DFT results

With r²SCAN, we obtain for a Mn substitutional on Ti in TiCo<sub>2</sub>NiSi<sub>5</sub> [P3m1] (1 in 4) (remark: doubtful: it includes the strain energy of another functional's geometry) a substitution energy of 1.07 eV.
Calculations on Nb2O3 [C2/c] with PBEsol+DMFT yield a largest lasting moment of a d shell in the paramagnet of 0.051 μB, a largest instantaneous moment of a d shell of 1.507 μB and a mass enhancement of the quasiparticles of 1.099.